Calculations on MoAsP (space group Pmn2<sub>1</sub>, orthorhombic) with RPA@r²SCAN yield an energy of mixing from MoAs2 and MoP2 in the P-6m2 structure of 13.11 meV/atom.